Simulation summary

- MgAl4O7 (space group C2/c), conduction-band electrons: r²SCAN + SOC thermoelectric power at 300 K and a carrier density of 1e+18 cm⁻³ -379 μV K⁻¹, thermoelectric power at 300 K and a carrier density of 1e+19 cm⁻³ -191 μV K⁻¹, thermoelectric power at 300 K and a carrier density of 1e+20 cm⁻³ -57 μV K⁻¹
- ordered CdTe0.2Se0.8 (space group P3m1), conduction-band electrons: HSE06 + SOC thermoelectric power at 300 K and a carrier density of 1e+18 cm⁻³ -218 μV K⁻¹, thermoelectric power at 300 K and a carrier density of 1e+19 cm⁻³ -68 μV K⁻¹
- Sn5O2(PO4)2 (space group P-1), holes: HSE06 + SOC thermoelectric power at 300 K and a carrier density of 1e+18 cm⁻³ 602 μV K⁻¹, thermoelectric power at 300 K and a carrier density of 1e+19 cm⁻³ 405 μV K⁻¹, thermoelectric power at 300 K and a carrier density of 1e+20 cm⁻³ 217 μV K⁻¹, thermoelectric power at 300 K and a carrier density of 1e+21 cm⁻³ 66 μV K⁻¹
- MgZn2N2 (space group P-3m1), holes: r²SCAN + SOC (remark: The undoped crystal's own electrons and holes change the coefficient by 10 μV/K or more up to 10¹⁸ per cm³ at 600 K and up to 10¹⁹ at 900 K, and the second set's often at heavier doping and lower temperature too. Those values, of which some even have their sign reversed, hang on the gap, and on giving electrons and holes the same relaxation time. r2SCAN usually makes a gap too narrow. HSE06 gives these bands a gap of 1.45 eV) thermoelectric power at 300 K and a carrier density of 1e+18 cm⁻³ 587 μV K⁻¹, thermoelectric power at 300 K and a carrier density of 1e+19 cm⁻³ 390 μV K⁻¹, thermoelectric power at 300 K and a carrier density of 1e+20 cm⁻³ 201 μV K⁻¹, thermoelectric power at 300 K and a carrier density of 1e+21 cm⁻³ 58 μV K⁻¹
- Ag2CdSnSe3S (space group Cm), conduction-band electrons: HSE06 + SOC thermoelectric power at 300 K and a carrier density of 1e+18 cm⁻³ -219 μV K⁻¹, thermoelectric power at 300 K and a carrier density of 1e+19 cm⁻³ -78 μV K⁻¹, thermoelectric power at 300 K and a carrier density of 1e+20 cm⁻³ -23 μV K⁻¹
- wurtzite MgSe (space group P63mc), holes: r²SCAN + SOC thermoelectric power at 300 K and a carrier density of 1e+18 cm⁻³ 562 μV K⁻¹, thermoelectric power at 300 K and a carrier density of 1e+19 cm⁻³ 367 μV K⁻¹, thermoelectric power at 300 K and a carrier density of 1e+20 cm⁻³ 192 μV K⁻¹, thermoelectric power at 300 K and a carrier density of 1e+21 cm⁻³ 67 μV K⁻¹
- marcasite FeS2 (space group Pnnm), holes: HSE06 + SOC thermoelectric power at 300 K and a carrier density of 1e+18 cm⁻³ 498 μV K⁻¹, thermoelectric power at 300 K and a carrier density of 1e+19 cm⁻³ 303 μV K⁻¹, thermoelectric power at 300 K and a carrier density of 1e+20 cm⁻³ 128 μV K⁻¹, thermoelectric power at 300 K and a carrier density of 1e+21 cm⁻³ 38 μV K⁻¹
- Hg2Ge2AsP3 (space group C2), free holes: r²SCAN + SOC (remark: The undoped crystal's own electrons and holes change the coefficient by 10 μV/K or more up to 10¹⁸ per cm³ at 300 K, up to 10¹⁹ at 600 K and up to 10¹⁹ at 900 K, and the second set's often at heavier doping and lower temperature too. Those values, of which some even have their sign reversed, hang on the gap, and on giving electrons and holes the same relaxation time. r2SCAN usually makes a gap too narrow. HSE06 gives these bands a gap of 0.49 eV) thermoelectric power at 300 K and a carrier density of 1e+18 cm⁻³ 271 μV K⁻¹, thermoelectric power at 300 K and a carrier density of 1e+19 cm⁻³ 166 μV K⁻¹, thermoelectric power at 300 K and a carrier density of 1e+20 cm⁻³ 90 μV K⁻¹, thermoelectric power at 300 K and a carrier density of 1e+21 cm⁻³ 41 μV K⁻¹